Crystal, Space group, System, Theory, Remark, Result
SiHCl3* → SiCl3* + H* on Ni/Si-terminated NiSi(111) with 1.9 Me-amd per nm², -, "1.54 nm² cell, Me-amd: N,N'-dimethylacetamidinate", harmonic transition-state theory on rev-vdW-DF2, "this method missed its lab check on clean surfaces' barriers; the layer rearranges into a higher form than its reference, and a lower one may exist; the search may have missed a lower arrangement of the layer; may be too fast, as any rise to the separated fragments isn't counted", decadic logarithm of the forward rate coefficient in s⁻¹ at 200 °C 6.7; decadic logarithm of the forward rate coefficient in s⁻¹ at 300 °C 7.7; decadic logarithm of the forward rate coefficient in s⁻¹ at 400 °C 8.3
4H-SiC, P63mc, "Nb substitutional on Si (NbSi), 1×10²⁰ neutral defects per cm³ on Si k sites of the 4H polytype, 1 unpaired electron each", r2SCAN + T-matrix and Boltzmann transport, "this method missed its lab check; leaves out scattering by the defect's spin or reorientation; rough, as its electronic state depends on the k-points; the force constants are rough", in-plane (⊥ c) lattice thermal conductivity at room temperature 160 W/mK; κ_ph(300 K) along c 140 W/mK
V2N, P-31m, Pd interstitial (Pd(i)), PBEsol on r2SCAN geometries, not checked against measurements, E_sol(Pd) vs. bulk Pd 5.19 eV
Ge–O bond cleavage in Ge(OH)3-OGe(OH)3 (a cluster model of GeO2) by HF in aqueous solution, -, "microsolvated by 4 extra waters, 1 mol/L etchant, associative route", ωB97M-V/SMD//B3LYP-D4, this method missed its lab check, E_el(reactant complex) − E_el(separated reactants) -66.6 kJ mol⁻¹; electronic energy of the Ge–F bond-forming first transition state with respect to the separated reactants -47.9 kJ mol⁻¹; relative electronic energy of the adduct intermediate (separated reactants set to zero) -73.5 kJ mol⁻¹; electronic energy of TS2 (Ge-O bond cleavage and H transfer) relative to the separated reactants -40.4 kJ mol⁻¹; ΔE_el(separated reactants → product complex) -67.4 kJ mol⁻¹
bare C54-phase TiSi2(001), -, "C atom (bonded to 2 F, and to 2 Si and 2 Ti of the surface) of intact adsorbed CF2, adsorbed at an areal density of 0.64/nm²", RPBE ΔSCF on r2SCAN+rVV10 geometries, "its lab check passed, but had no case like this; the thin slab distorts; the surface is metastable, as it has a lower form; at best metastable, as a reacted form is lower", "C 1s binding energy (referenced to the Fermi level, calibrated to one measured line) 287.06 eV"
hafnon (HfSiO4), -, "Al substitutional on Si neighboring a N substitutional on O (AlSi–NO), charge +3, spin 1/2, about C1 symmetry, nucleus: Hf with 8 O at 2.07 to 2.64 Å, 3.44 Å from the atom with the most spin", HSE06, the isotropic part lacks core polarization, isotropic hyperfine coupling constant of ¹⁷⁷Hf 5.26 MHz; dipolar ¹⁷⁷Hf hyperfine coupling constant T (A∥ = a_iso + 2T) 1.33 MHz
bare hexagonal La2O3(0001) surface, -, "Hf atom (bonded to 3 N and 5 C, and to O of the surface) of intact adsorbed HfCp(NMe2)3, adsorbed at an areal density of 0.83/nm²", PBEsol ΔSCF on r2SCAN+rVV10 geometries, "its lab check passed, but had no case like this; its calibration, in a metal, may not carry over; a little less sure, as it converged slowly; less sure for a transition metal in a compound", binding energy E_b of the hafnium 4f7/2 level with respect to the vacuum level of the surface without adsorbates (calibrated to one measured line) 20.19 eV
wurtzite GaN with Zn on 8.33% of the cation sites and Hf on 8.33% of the cation sites, -, "(0001) film at 0% biaxial strain, one quasi-random Ga40Zn4Hf4N48 cell, uniform polarization reversal through the layered hexagonal structure", r2SCAN+rVV10, -, transition-state cell volume normalized per cation site 22.47 Å³; transition-state c/a ratio 1.555; theoretical E_g (at the transition state) 1.9 eV
β-Si3N4, -, "Ag interstitial (Ag(i)), charge -2, spin 1/2, about Cs symmetry, nucleus: N with 3 Si at 1.73 to 1.77 Å, 3.38 Å from the atom with the most spin, mean of 2 alike", r2SCAN on HSE06 geometries, this charge is never the stable one; in a test radical the isotropic part was over 25% off the all-electron value, a_iso(¹⁴N) 8.60 MHz; ¹⁴N dipolar HFCC A_dip (A∥ = A_iso + 2A_dip) 1.20 MHz
zinc-blende GeSi, -, "C interstitial (C(i)), ordered cell, 1 × 10²⁰ defects per cm³, each with charge +1 and 1 unpaired spin, no phonon scattering by free carriers", r2SCAN + T-matrix and Boltzmann transport, "this method missed its lab check on dopants that give free carriers; leaves out scattering by the defect's spin or reorientation; the real, disordered material conducts heat much less well", LTC at room temperature with the defect modelled as massless and altering only the interatomic force constants 46.1 W/mK
diamond cubic Si, Fd-3m, "Pt on Si's site next to S on Si's site, net spin 1 μB at charge -1 and 0 μB at charge -2, in a metastable form at charge -1", DD-r2SCAN, it has rearranged away from the named sites; one charge is never the lowest (negative U), configuration coordinate displacement ΔQ for the -1/-2 transition 3.09 amu^½ Å; largest single-atom relaxation between charge states -1 and -2 0.16 Å
a-GaZnO (Ga:Zn = 1:5), -, "Zn atom (bonded to 4 O; 3.93 Å from the defect) (the lower in coupling of 2 such) at an O vacancy holding one H (charge +1; as H on metal; the missing O was bonded to 1 Ga and 3 Zn; nearest metals Zn at 1.7 Å, Zn at 2.1 Å, Zn at 2.2 Å, Ga at 3.0 Å and Zn at 3.4 Å)", HSE06 on r2SCAN geometries, such values missed their lab check; a learned potential made the glass, ⁶⁷Zn NMR quadrupolar coupling parameter C_Q -16.6 MHz
reaction Al(CH3)2Cl* → Al(CH3)2* + Cl* on Al-terminated θ-CuAl2(001) precovered with 3.8 (Cp) per nm², -, periodic surface cell of 1.83 square nanometres, rev-vdW-DF2, "this method missed its lab check on clean surfaces' barriers; the barrier may be far too high, as the path may not begin at the reactant's lowest pose; the surface itself rearranges; the layer rearranges into a higher form than its reference, and a lower one may exist; the search may have missed a lower arrangement of the layer; only an estimate, as no saddle converged; it binds differently on the clean surface; the clean surface's cell may differ in width", "transition-state destabilization relative to the clean surface, both energies referenced to the gas (positive = less stable) 1.20 eV"
a shorted capacitor of polar (Pca21) Hf0.5Zr0.5O2 (001) between Mo(110) electrodes, -, "8 cation planes thick, ordered alloy, bcc Mo strained to fit the film, abrupt single-domain model, polarization counted from cubic fluorite, with W in place of all the outermost cations and 1 O added for each outermost cation at its top interface, polarized toward the top interface", LDA on r2SCAN+rVV10 geometries, not checked against measurements, internal electric field along the film normal (positive along the polarization) 0.0 MV/cm
gaseous La(iPrCp)2, -, name: bis(isopropylcyclopentadienyl)lanthanum, G0W0@ωB97X-D3(BJ)//ωB97X-D3(BJ), not checked against measurements, "ionization energy of occupied level 7, counted from the highest, degenerate levels grouped 12.0 eV; ionization energy of occupied level 8, counted from the highest, degenerate levels grouped 12.6 eV; ionization energy of occupied level 9, counted from the highest, degenerate levels grouped 12.9 eV; ionization energy of occupied level 10, counted from the highest, degenerate levels grouped 13.1 eV; ionization energy of occupied level 11, counted from the highest, degenerate levels grouped 13.4 eV; ionization energy of occupied level 12, counted from the highest, degenerate levels grouped 14.0 eV"
"substrate-free ZrO2 film with a thickness of 8 cation layers, cut parallel to the (101) plane of the polar Pca21 crystal", -, "polarized along c, with F⁻ and H⁺ adsorbed on the positive and negative surfaces respectively, each at a coverage of 1 per 37 Å²", HSE06 on r2SCAN+rVV10 geometries, not checked against measurements; the bare film is only metastable, "reaction energy relative to the bare film per pair of charges added to the surfaces, with uptake of HF (negative if favorable) -3.410 eV"